derived from first-order quasi-harmonic phonons in HSE06 (with r2SCAN's k-mesh correction) run on MgZrO3 (space group R3c) finished: thermoelastic relaxation strength at 300 K (HSE06) = 10.08 parts per thousand
derived from first-order quasi-harmonic phonons in HSE06 (with r2SCAN's k-mesh correction) run on Al11 N1 O15 (space group P1) finished: thermoelastic relaxation strength at 300 K (HSE06) = 4.64 parts per thousand
derived from first-order quasi-harmonic phonons in HSE06 (with r2SCAN's k-mesh correction) run on Al2 Ge1 N4 Zn1 (space group I-42m) finished: thermoelastic relaxation strength at 300 K (HSE06) = 2.57 parts per thousand
derived from first-order quasi-harmonic phonons in HSE06 (with r2SCAN's k-mesh correction) run on Ca1 La1 Mg1 O6 Ta1 (space group Pc) finished: thermoelastic relaxation strength at 300 K (HSE06) = 12.40 parts per thousand